{"formula": "(111) L12 VPd₃ surface", "case": "6.6 Å thick", "xc": "PBEsol", "remark": "doubtful: the cells may be in different spin or electronic states, so their differences needn't come from the stated change", "density of states within about 0.2 eV of the Fermi level [states/eV per atom]": 1.141, "spin polarisation near the Fermi level [%]": 25.18, "largest spin moment on one atom [μB]": 1.600}
{"formula": "(101̄1) VSn surface", "sg": "No. 191", "case": "7.6 Å thick", "xc": "SCAN+rVV10", "remark": "doubtful: the average over energy may be far from the value at the Fermi level itself, and can even change the other way", "density of states within about 0.2 eV of the Fermi level [states/eV per atom]": 0.847}
{"formula": "Sr2Ag3InGa4", "sg": "P-4m2", "case": "neutral Ag vacancy (5-fold site), 30-atom cell", "xc": "rev-vdW-DF2", "density of states within about 0.4 eV of the Fermi level [states/eV per atom]": 0.483}
{"formula": "TiRhCo4", "sg": "F-43m", "case": "neutral Rh-on-Ti antisite, 24-atom cell, from the pure elements", "xc": "AM05", "remark": "doubtful: it includes the strain energy of another functional's geometry", "formation energy [eV]": 1.78}
{"formula": "YGaN2", "sg": "P3m1", "case": "(11-20) surface, 3.5 Å film", "xc": "HSEsol", "ionization potential [eV]": 4.25}
{"formula": "CrAlSe₃", "sg": "No. 36", "xc": "rVV10", "bulk modulus [GPa]": 40}
{"formula": "TaMo₂B₂", "sg": "No. 127", "case": "substitutional C impurity at the B site (C_B), 1 in every 12 substituted", "xc": "r2SCAN", "substitution energy [eV]": 2.13}
{"formula": "(101̄0) Hf₃Ti₃GeSi₂ surface", "sg": "No. 189", "case": "18.1 Å thick", "xc": "r2SCAN", "surface energy [J/m²]": 2.55}